DFT results

We ran HISS on the AlB5N6 (100) surface (C2, No. 5) (4.0 Å slab) and found that its calculated energy band gap is 2.2 eV.

We ran PBEsol on the Co3NiPt4 (100) surface (I4/mmm, No. 139) (7.5 Å slab) and found that its calculated energy band gap is 0.0 eV.

When the MoNi3Pt3 (0001) surface (P6_3/m, No. 176) (10.7 Å slab) is calculated with HSE12s, the calculated energy band gap is 0.0 eV.

In experiments on bulk AsRhS (phase not stated), the band gap is 1.2 eV. We ran HSE06 on the AsRhS (100) surface (Pmn2_1, No. 31) (9.1 Å slab) and found that its calculated energy band gap is 0.0 eV.